Calculations on intermetallic LuPtSn2 (P4/mmm) with PET-OMat-S (machine-learned potential) yield a ΔH_f of -0.60 eV per atom.

With MACE-MPA-0 (machine-learned potential), we obtain for Hf3TiN2 (Amm2) a ΔH_f of -1.29 eV per atom.

With PBE+D3(BJ), we obtain for S2Se2TaW (P3m1) a ΔH_f of -0.85 eV per atom.

Calculations on PtPdGeSi (Pm) with DFT-PBEsol yield a ΔH_f of -0.60 eV per atom.